Calculations on Co₂Cu₇Sn₃ [P3m1] with DFT-r2SCAN (remark: doubtful: it includes the strain energy of another functional's geometry) yield an enthalpy of formation of 0.12 eV/atom.
Calculations on Ag₈TaZr [C2/m] with DFT-HSE06 yield an enthalpy of formation of 0.15 eV/atom.
With DFT-r2SCAN, we obtain for CuPd₉Sn₂ [P4/mmm] an enthalpy of formation of -0.33 eV/atom.
With MACE-MPA-0 (machine-learned potential), we obtain for YSc4GaN6 [P3m1] an enthalpy of formation of -1.57 eV/atom.
With MACE-MPA-0 (machine-learned potential), we obtain for VFe4AlSi2 [R3m] (R3m order with 25% unlike pairs) an enthalpy of formation of -0.44 eV/atom.
With MS-PBEl, we obtain for Br₄Cl₂Cs₂Ir [I4/mmm] (remark: doubtful: it includes the strain energy of another functional's geometry) an enthalpy of formation of -1.04 eV/atom.
With DFT-PBEsol, we obtain for AlCaCl₆ [Fm3̄m] an enthalpy of formation of -1.53 eV/atom.
With SCAN, we obtain for C₂TaTi₃Zn₂ [P3m1] (remark: doubtful: it includes the strain energy of another functional's geometry) an enthalpy of formation of -0.59 eV/atom.
With DFT-HSE06, we obtain for Ni₃SbSn₂ [Cmcm] (remark: doubtful: it includes the strain energy of another functional's geometry) an enthalpy of formation of -0.33 eV/atom.
With SG4, we obtain for C₃Hf₃NV [R3m] an enthalpy of formation of -1.11 eV/atom.
With vdW-DF3-opt2, we obtain for H₄SrTi [R3̄m] an enthalpy of formation of -0.38 eV/atom.
Calculations on Hf₂S₄Se₂Ti [P3m1] with PET-MAD-S 1.6+D3(BJ) (machine-learned potential) yield an enthalpy of formation of -1.65 eV/atom.
Calculations on Cu₂LaNaSb₂ [P3̄m1] with DFT-r2SCAN yield an enthalpy of formation of -0.67 eV/atom.
Calculations on Ba₃Pb₂Si₂Zn₂ [Cm] with DFT-r2SCAN yield an enthalpy of formation of -0.48 eV/atom.
Calculations on Ta8Ru3Cu [P4/mmm] with MACE-MPA-0 (machine-learned potential) yield an enthalpy of formation of -0.18 eV/atom.
Calculations on P₂ScTa [P4/mmm] with RPA@r2SCAN yield an enthalpy of formation of -1.04 eV/atom.
With DFT-PBEsol, we obtain for ordered Cd₀.₆Mg₀.₄S₀.₆Te₀.₄ [I4̄m2] an enthalpy of formation of -0.73 eV/atom.
With HSE06+D3(BJ), we obtain for TaSn4S6Se4 [P3m1] an enthalpy of formation of -0.62 eV/atom.
With PET-MAD-S 1.6 (machine-learned potential), we obtain for Al₂AuLaPt [P4/nmm] an enthalpy of formation of -1.05 eV/atom.
Calculations on Pb7Si2C3 [P3m1] with DFT-HSE06 (remark: doubtful: it includes the strain energy of another functional's geometry) yield an enthalpy of formation of 0.82 eV/atom.
Calculations on ordered HgSe₀.₁₂₅Te₀.₈₇₅ [Fmm2] with PBEsol+D3 (remark: doubtful: it includes the strain energy of another functional's geometry) yield an enthalpy of formation of -0.09 eV/atom.
With RPA@r2SCAN, we obtain for Cl₂Po [Fm3̄m] an enthalpy of formation of -0.03 eV/atom.
Calculations on Al₃CoY₃Zn₂ [P6̄2m] with SevenNet-l3i5 (machine-learned potential) yield an enthalpy of formation of -0.52 eV/atom.
Calculations on Al₇As₆P₂Sb [Pm] with LAK (remark: doubtful: it includes the strain energy of another functional's geometry) yield an enthalpy of formation of -0.44 eV/atom.